{"compound": "ordered Ge₀.₅Si₀.₅O₂", "space_group": "C2", "system": "uniaxially strained by +1.5% along [100]", "method": "HSE06@PBE", "calculated bandgap [eV]": 6.16}
{"compound": "CoIr₇Sc₄", "space_group": "C2/m", "method": "BLYP", "calculated bandgap [eV]": 0.00}